We ran r2SCAN on r2SCAN+rVV10 geometries on a C atom (bonded to 2 O and C, and to Al of the surface) of intact adsorbed acetic acid on bare Al(111) (coverage 0.91 per nm²) and found that its Bader effective charge of carbon in the ground state is 0.35 e, its q_Bader(C) with the core hole (hole charge included) is -0.28 e and its increase in the adsorbate's Bader electron population with the core hole (an overestimate of the charge transfer) is 0.51.
When an isolated pair of neutral C and Re atoms (lowest electronic state found) is calculated with scalar-relativistic r2SCAN, the HOMO energy at 0.2 Å is -3.13 eV, the HOMO energy at 0.25 Å is -3.13 eV, the HOMO energy at 0.3 Å is -3.16 eV, the HOMO energy at 0.35 Å is -3.29 eV, the HOMO energy at 0.4 Å is -3.47 eV and the HOMO energy at 0.45 Å is -3.59 eV.
When an O atom (bonded to 4 In; 3.39 Å from the defect) at interstitial H (charge +1; as a hydroxyl; nearest metals Zn at 2.4 Å, In at 2.7 Å, Ga at 2.8 Å, In at 2.8 Å and Zn at 3.0 Å) in amorphous multicomponent oxide with In, Ga and Zn cations in a mole ratio of 5:1:3 is calculated with r2SCAN (remark: such values missed their lab check; a learned potential made the glass; the sign means little, as η is near 1), the ¹⁷O C_Q is -2.61 MHz and the asymmetry η_Q of the quadrupole coupling tensor is 0.95.
When dissolved Ag in MoSi2 (space group I4/mmm) (rich limits set by the pure elements or spontaneous vacancies, ignoring other compounds) is calculated with optB86b-vdW on r2SCAN geometries (remark: the same calculation in r2SCAN missed its lab check; may not be converged with the cell's size; this route is in doubt), the equilibrium activation energy Q for diffusion via Mo vacancies in the Mo-rich limit, measured from its lowest-energy site is 11.34 eV, the activation energy for Si-vacancy-mediated diffusion at equilibrium under Mo-rich conditions, referenced to the most stable site is 2.51 eV, the activation energy for Mo-vacancy-mediated diffusion at equilibrium under Si-rich conditions, referenced to the most stable site is 7.99 eV and the equilibrium activation energy Q for diffusion via Si vacancies in the Si-rich limit, measured from its lowest-energy site is 3.30 eV.